First-principles data

formula; symmetry; theory; result
monoclinic Ba4SI4; C2/m; r2SCAN+rVV10; energy of formation -1.93 eV per atom
monoclinic CoNb2Si2; C2/m; DFT-r2SCAN; volume 14.2 Å³ per atom
Au2ZnBi; P21/m; DFT-r2SCAN; energy of formation -0.09 eV per atom
CaAgAs; P63mc; r2SCAN shifted to the HSE06 gap; "refractive index at 589 nm (across c) 4.19; refractive index at 589 nm (along c) 4.11"